Q: What does RPBE give for the rearranged defect that replaces one Si with N in PdSi (Pnma) (remark: not checked against measurements; may depend on the cell's size)?
A: The formation energy relative to that of off-center N on Si's site is -0.50 eV.